First-principles data

formula & symmetry & theory & remark & formation energy per atom [eV per atom] \\
\hline
MgCdZn2O4 & R3m & r²SCAN & - & -1.78 \\
tetragonal YSc3Zn4 & #123 & r2SCAN+rVV10 & doubtful: it includes the strain energy of another functional's geometry & -0.40 \\
trigonal TiMoCN & #164 & PET-MAD-S 1.6 (machine-learned potential) & - & -0.83 \\
trigonal SnTe2 & #164 & HSE & doubtful: it includes the strain energy of another functional's geometry & -0.06 \\
InBr2I & P63/mmc & GGA-PBEsol & - & -0.48 \\
tetragonal Hf2MnAu & #123 & PET-OMat-S (machine-learned potential) & - & -0.39 \\
orthorhombic Ti2MoAl2 & #38 & optB88-vdW & doubtful: it includes the strain energy of another functional's geometry & -0.25 \\
Ti2ZnSn & I-4m2 & rSCAN & doubtful: it includes the strain energy of another functional's geometry & -0.25 \\
hexagonal NbTe & #194 & r2SCAN+SOC & - & -0.16 \\
tetragonal LaPdGe2Sn & #107 & GGA-PBEsol & - & -0.69 \\
cubic Ni2CuSb & #225 & BEEF-vdW & - & -0.10 \\
cubic GeSi7C8 & #216 & GGA-PBEsol & - & -0.19 \\
orthorhombic In2Ga4AlSb7 & #44 & GGA-PBEsol & - & -0.09 \\
monoclinic Sc3HfZr2Ni6 & #12 & DFT-LDA & doubtful: it includes the strain energy of another functional's geometry & -0.44 \\
tetragonal Au2InSi3 & #115 & SOGGA & - & 0.08 \\
hexagonal PdAg & #187 & GGA-PBEsol & - & -0.04 \\